Ag3Cu3P2S8 (space group P1); DFT (r2SCAN); mean atomic volume 19.2 Å³/atom
Tl2CuZnScTe4 (space group R3m); hybrid DFT (HSE06); theoretical smallest direct band-gap energy Eg,dir 1.38 eV
OI-hafnium(IV) oxide, temperature: 300; hybrid DFT (HSE06); lattice thermal conductivity along the most conductive direction at 300 K from the Boltzmann transport equation with HSE06 15.69 W/m·K; orientation-averaged phonon thermal conductivity at 300 K excluding phonon-isotope scattering (BTE with the HSE06 hybrid functional) 14.76 W/m·K; 4ph share of the total scattering rate of heat-carrying phonons at 300 K (HSE06 phonon BTE) 2.6 %; Λ50 at 300 K (phonon BTE, HSE06) 69.8 nm; a-axis lattice thermal conductivity at 300 K (BTE, HSE06) 15.69 W/m·K; κ_lat along the b axis at 300 K from the phonon Boltzmann equation in HSE06 13.49 W/m·K; vs measured: HfO2 (monoclinic, P21/c): thermal conductivity 1.14 W/(m K)
PaB4 (space group P4/mbm); DFT (r2SCAN); shear modulus 208 GPa; elastic modulus 477 GPa